First-principles data

1. rhombohedral SnCr2ZnO6 [R3]: r2SCAN+U nearest-neighbour Cr–O distance 1.98 Å, nearest-neighbour Zn–O distance 2.01 Å, nearest-neighbour Sn–O distance 2.02 Å
2. NZP-type RbHf2P3O12: DFT (r2SCAN) band-gap shift per unit pressure 43.9 meV/GPa, computed dE_g/d ln V -5.56 eV, computed volume deformation potential of the minimum direct band gap -5.53 eV, bulk modulus 126 GPa
3. CsPr(CO3)2 [P-1]: DFT (r2SCAN) 24 component of the elastic stiffness tensor in Voigt notation 9.0 GPa, 25 component of the elastic stiffness tensor in Voigt notation 3.0 GPa, 26 component of the elastic stiffness tensor in Voigt notation -3.1 GPa, 34 component of the elastic stiffness tensor in Voigt notation -1.2 GPa, 35 component of the elastic stiffness tensor in Voigt notation 1.1 GPa, 36 component of the elastic stiffness tensor in Voigt notation -1.1 GPa
4. orthorhombic ordered LaGe1.5Si0.5 [Pmm2]: DFT (r2SCAN) ħω_p 4.67 eV, r.m.s. Fermi speed 6.02 ×10⁵ m/s, ρ_0λ product 15.0 ×10⁻¹⁶ Ω m², plasma frequency along the direction where it is lowest 3.29 eV, ω_p,max 5.89 eV, product of bulk resistivity and mean free path (ρ_0λ) along the optimal axis 10.5 ×10⁻¹⁶ Ω m²
5. Mg2CdSeS2 [Cmc21]: r2SCAN+rVV10 shifted to the HSE06 gap refractive index at 589 nm for light polarized along a 2.20, refractive index along the b axis at 589 nm 2.21, index of refraction for c-polarized light (589 nm) 2.22
6. Cs3KAu2As2 [Pm]: r2SCAN+rVV10 atomic volume 34 Å3/atom
7. orthorhombic Cu2Rb3Cl7 [Ccce]: r2SCAN+U+rVV10 mean Bader charge on rubidium atoms 0.87 e, mean Bader charge on copper atoms 0.99 e, mean Bader charge on chlorine atoms -0.66 e
8. orthorhombic MgLiK2Cl5 [Cmc21]: r2SCAN+rVV10 effective electron mass in the a direction 0.39 m_e, electron effective mass along [010] 0.46 m_e, electron m* (∥ c) 0.49 m_e